DFT results

Calculations on a (01-15)-oriented surface of rhombohedral Hf2Zr2CN3 [R-3m] with r²SCAN yield a surface energy of 2.02 J/m2. Calculations on a (111)-oriented surface of tetragonal ScMnCo4Al2 [P4/mmm] with PBEsol yield a surface energy of 2.53 J/m2. Calculations on a (01-14)-oriented surface of trigonal ordered PtSe1.5S0.5 [P-3m1] with r2SCAN+rVV10 yield a surface energy of 0.97 J/m2. With PBEsol, we obtain for a (101)-oriented surface of tetragonal MgCu2Si2 [I4/mmm] a surface energy of 1.12 J/m2. With r2SCAN+rVV10, we obtain for a (010)-oriented surface of orthorhombic MgAl2SiP4 [Pmn2_1] a surface energy of 0.95 J/m2. Calculations on a (103)-oriented surface of tetragonal AgIn5 [P4/mmm] with r²SCAN yield a surface energy of 0.37 J/m2. With PBEsol, we obtain for a (131)-oriented surface of monoclinic SrSc3Te6 [C2/m] a surface energy of 0.40 J/m2. Calculations on a (102)-oriented surface of orthorhombic TaReB [Pmma] with r²SCAN yield a surface energy of 3.67 J/m2. With r²SCAN, we obtain for the (100) surface of LuBO3 [Cmcm] a surface energy of 0.83 J/m2. Calculations on a (10-11)-oriented surface of hexagonal Nb2W2AlC3 [P6_3/mmc] with r²SCAN yield a surface energy of 2.06 J/m2. With r²SCAN, we obtain for a (13-1)-oriented surface of monoclinic PtZn4 [Cm] a surface energy of 1.22 J/m2. With r²SCAN, we obtain for a (112)-oriented surface of tetragonal ordered Ge0.125Si0.875C [P-4m2] a surface energy of 3.81 J/m2. Calculations on the (21-3) surface of TlCu3In6SiTe13 [P1] with r2SCAN+rVV10 yield a surface energy of 0.46 J/m2. With r2SCAN+rVV10, we obtain for the (01-1) surface of TeSe5 [P1] a surface energy of 0.22 J/m2. Calculations on a (010)-oriented surface of monoclinic Zn2HfTiN4 [Pc] with r²SCAN yield a surface energy of 1.74 J/m2. Calculations on a (100)-oriented surface of orthorhombic MgTiSb2O8 [Cmmm] with r²SCAN yield a surface energy of 0.65 J/m2. Calculations on a (10-10)-oriented surface of hexagonal SrNiH3 [P6_3/mmc] (spin-unpolarized) with r²SCAN (remark: perhaps lowered by a distortion) yield a surface energy of 0.82 J/m2. Calculations on the (001) surface of Pr2Fe2O3Te2 [I4/mmm] with r²SCAN yield a surface energy of 0.73 J/m2. With r²SCAN, we obtain for a (101)-oriented surface of tetragonal ZnSi2As2Te2 [P-42_1m] a surface energy of 0.41 J/m2. With r²SCAN, we obtain for a (0001)-oriented surface of rhombohedral In3GaTeSe3 [R3m] a surface energy of 0.03 J/m2. Calculations on a (10-12)-oriented surface of trigonal KGaSnSi4P2 [P3m1] with r2SCAN+rVV10 yield a surface energy of 0.82 J/m2. Calculations on a (10-11)-oriented surface of trigonal Tl4(TeO3)3 [P3_1] with r²SCAN yield a surface energy of 0.20 J/m2. Calculations on the (100) surface of ZnGaGeN3 [Cc] with r²SCAN (remark: may be polar) yield a surface energy of 2.08 J/m2. Calculations on the (001) surface of ZnScGaS4 [I-4] with r²SCAN yield a surface energy of 0.53 J/m2. With r²SCAN, we obtain for the (310) surface of LaGa2N3 [Cmc21] a surface energy of 1.35 J/m2. Calculations on a (150)-oriented surface of orthorhombic HfTi2Nb3 [Cmmm] with PBEsol yield a surface energy of 2.12 J/m2. With r2SCAN+U, we obtain for a (11-1)-oriented surface of monoclinic NiGeO3 [C2/c] a surface energy of 1.25 J/m2. With r²SCAN, we obtain for a (100)-oriented surface of tetragonal PrRu4B4 [P4_2/n] a surface energy of 2.29 J/m2. Calculations on a (10-17)-oriented surface of rhombohedral CaZrO3 [R-3] with r²SCAN yield a surface energy of 1.07 J/m2. With r²SCAN, we obtain for a (10-12)-oriented surface of hexagonal YHfTaB6 [P6mm] a surface energy of 2.99 J/m2. Calculations on the (001) surface of SnGeSeS [Pmc21] with r2SCAN+rVV10 yield a surface energy of 0.30 J/m2. Calculations on the (001) surface of Ca4MgS5 [I4/m] with r²SCAN yield a surface energy of 0.48 J/m2.